alpha-cristobalite silica (P4₁2₁2) by r2SCAN -> density 2.34 g/cm3, ΔE vs. competing phases 7 meV per atom, E_coh per atom 6.44 eV per atom; vs observed: density = 2.3 g/cm³ (low cristobalite, 296 K), cohesive energy = 1855.3 kJ/mol (α-cristobalite, 298 K, enthalpy of atomisation from thermochemical data)
MnFe2IrO6 (R-3) by r2SCAN+U -> density 7.13 g/cm3, ΔE vs. competing phases 90 meV per atom, total DOS at the Fermi energy 0.15 per eV per atom
nickel(II) sulfide (P-3m1), no spin by r2SCAN+rVV10 -> density 4.70 g/cm3, E_coh per atom 4.38 eV per atom, total DOS at the Fermi energy 0.831 per eV per atom; vs observed: NiS (millerite, R3m): density = 5.374 g/cm³ (at STP), cohesive energy = 4.12 eV per atom
YInW₂N₆ (P2₁/m) by r2SCAN -> density 8.00 g/cm3, ΔE vs. competing phases 38 meV per atom, E_coh per atom 5.85 eV per atom
CuAlTeSe (Cc) by r2SCAN -> density 5.06 g/cm3, ΔE vs. competing phases 16 meV per atom, E_coh per atom 3.64 eV per atom
PbIn₂Se₄ (Pnma) by r2SCAN+rVV10 -> density 7.06 g/cm3, ΔE vs. competing phases -6 meV per atom, E_coh per atom 3.42 eV per atom
Zr₂TiN₄ (C2/m) by r2SCAN -> density 5.97 g/cm3, ΔE vs. competing phases 61 meV per atom, E_coh per atom 6.74 eV per atom, total DOS at the Fermi energy 0.04 per eV per atom
TaOsIr (I4₁/amd) by r2SCAN -> density 20.49 g/cm3, ΔE vs. competing phases -20 meV per atom, E_coh per atom 8.26 eV per atom, total DOS at the Fermi energy 0.50 per eV per atom
Sc₂V₃O₆ (Pnma) by r2SCAN+U -> density 4.63 g/cm3, ΔE vs. competing phases 65 meV per atom
PtTiF4 (P-1) by r2SCAN+U -> density 6.78 g/cm3, ΔE vs. competing phases 65 meV per atom, total DOS at the Fermi energy 0.34 per eV per atom
YZnGaO₄ (C2/m) by r2SCAN -> density 5.59 g/cm3, ΔE vs. competing phases 43 meV per atom, E_coh per atom 5.42 eV per atom
NiPdGe (P-62m) by r2SCAN -> density 9.84 g/cm3, ΔE vs. competing phases 42 meV per atom, E_coh per atom 4.61 eV per atom, total DOS at the Fermi energy 0.26 per eV per atom; vs observed: NiPdGe (PbFCl type, P4/nmm): density = 9.74 g/cm³ (X-ray density, X-ray diffraction)
CuMgCoO3 (P21/c) by r2SCAN+U -> density 5.61 g/cm3, ΔE vs. competing phases 62 meV per atom
In₂SnO₅ (P-1) by r2SCAN+rVV10 -> density 7.22 g/cm3, ΔE vs. competing phases 63 meV per atom, E_coh per atom 4.74 eV per atom
Al₄Mo₆O₁₅ (P1) by r2SCAN+U -> density 5.43 g/cm3, ΔE vs. competing phases 195 meV per atom
LaMg₂AsS₅ (C2) by r2SCAN+rVV10 -> density 3.77 g/cm3, ΔE vs. competing phases 45 meV per atom, E_coh per atom 4.40 eV per atom
Tb₂OI₂ (R-3m) by rev-vdW-DF2 -> density 7.72 g/cm3, ΔE vs. competing phases 205 meV per atom, total DOS at the Fermi energy 0.05 per eV per atom
Cs₁₄(Te₃)(PO₄)₄ (P1) by r2SCAN -> density 4.58 g/cm3, E_coh per atom 4.15 eV per atom
NiMn₂O₆ (P4₂/mnm) by r2SCAN+U -> density 5.41 g/cm3, ΔE vs. competing phases 130 meV per atom
GeB₂Se₅ (Pmmn) by r2SCAN+rVV10 -> density 4.55 g/cm3, ΔE vs. competing phases 42 meV per atom, E_coh per atom 3.97 eV per atom
Bi₂PdHfSe₆ (C2/m) by r2SCAN+rVV10 -> density 7.19 g/cm3, ΔE vs. competing phases 88 meV per atom, E_coh per atom 3.91 eV per atom
CaCuNiTe₃ (Cmcm) by r2SCAN -> density 6.37 g/cm3, ΔE vs. competing phases 197 meV per atom, E_coh per atom 3.46 eV per atom, total DOS at the Fermi energy 0.43 per eV per atom
Co₃Si₅ (P-3m1) by r2SCAN -> density 5.52 g/cm3, ΔE vs. competing phases 26 meV per atom, E_coh per atom 5.08 eV per atom, total DOS at the Fermi energy 0.24 per eV per atom
Mg₃Hf (Pm-3m), no spin by r2SCAN+rVV10 -> density 4.87 g/cm3, E_coh per atom 2.87 eV per atom, total DOS at the Fermi energy 0.798 per eV per atom
technetium mononitride (Im-3) by r2SCAN -> density 8.39 g/cm3, ΔE vs. competing phases 37 meV per atom, E_coh per atom 5.65 eV per atom, total DOS at the Fermi energy 0.38 per eV per atom
La₂Fe₃Sn₅ (P-1) by r2SCAN -> density 7.28 g/cm3, ΔE vs. competing phases 31 meV per atom, E_coh per atom 4.23 eV per atom, total DOS at the Fermi energy 0.50 per eV per atom
CuTi2MoO6 (P-1) by r2SCAN+U -> density 4.85 g/cm3, ΔE vs. competing phases 251 meV per atom, total DOS at the Fermi energy 0.11 per eV per atom
Sn₂Ge (P-3) by r2SCAN -> density 5.53 g/cm3, ΔE vs. competing phases 41 meV per atom, E_coh per atom 3.43 eV per atom, total DOS at the Fermi energy 0.16 per eV per atom
Co₇Pt₆ (R-3m) by r2SCAN -> density 15.48 g/cm3, ΔE vs. competing phases 39 meV per atom, E_coh per atom 5.26 eV per atom, total DOS at the Fermi energy 0.74 per eV per atom
Zr9C (P-3m1) by r2SCAN -> density 6.32 g/cm3, ΔE vs. competing phases 81 meV per atom, E_coh per atom 6.02 eV per atom, total DOS at the Fermi energy 0.70 per eV per atom
Ba₅PbNb₂S₁₀ (Fmm2) by r2SCAN -> density 4.66 g/cm3, ΔE vs. competing phases 94 meV per atom, E_coh per atom 4.85 eV per atom, total DOS at the Fermi energy 0.13 per eV per atom
Sr₃AuPO₂ (P6₃/mmc) by r2SCAN -> density 6.12 g/cm3, ΔE vs. competing phases 195 meV per atom, E_coh per atom 4.51 eV per atom, total DOS at the Fermi energy 0.17 per eV per atom